Calculated properties

## (210) V-phase Sc2AlSi2 surface
DFT (r2SCAN) results
work function: 4.4 eV

## (113) ThCuAs2 surface [P4/nmm]
DFT (r2SCAN) results
work function: 4.0 eV

## (101) delta′-dititanium nitride surface
DFT (r2SCAN) results
work function: 2.9 eV

## (105) PrPd2As2 surface [I4/mmm]
DFT (r2SCAN) results
work function: 3.6 eV